Computed values

crystal, case, method, solute-to-nearest-Ir distance for the Mo solute [Å], solute-to-nearest-Al distance for the Mo solute [Å], Hirshfeld-projected local moment on the Mo impurity atom [μB], V_Vor(Mo solute) [Å3]
Mo substituting for Al at the Σ5 (310)[001] symmetric tilt grain boundary in CsCl-type IrAl, "most stable site, one solute atom per 0.85 nm²", r²SCAN, 2.69, 2.78, 0.00, 16.1